* ordered Sr0.5Ca1.5As (space group Immm, #71): SCAN+rVV10 ΔE_mix vs. I4/mmm Sr2As and I4/mmm Ca2As 60.12 meV/atom